First-principles data

HSE gives the complex formed by an interstitial copper atom and lanthanum incorporated on the hafnium sublattice in monoclinic HfO₂ (net spin 0 μB at charge 0 and 1 μB at charge -1, in a metastable form at charge 0) (remark: one charge is never the lowest (negative U); such energies were too low in their lab check) a vertical photoionization energy (electron release from charge -1) of 1.82 eV.
r²SCAN gives carbon incorporated on the oxygen sublattice in ZrHfO₄ (No. 7) (on the O site with 1 Hf + 2 Zr neighbours at a mean 2.11 Å, net spin 0 μB at charge 0 and 1 μB at charge -1, in a metastable form at charge -1) (remark: one charge is never the lowest (negative U); a lower electronic state was found; such energies were too low in their lab check) a vertical photoionization energy (electron release from charge -1) of 3.53 eV.